Computed values

Ni3B in Pnma, #62, B 1s core level, reference: ZrB2, in space group 191
functional: r²SCAN
binding energy relative to the Fermi level: 187.65 eV
chemical shift of the core level: -0.25 eV
core-level binding energy shift due to initial-state effects: 0.04 eV
final-state contribution to the core-level shift: -0.29 eV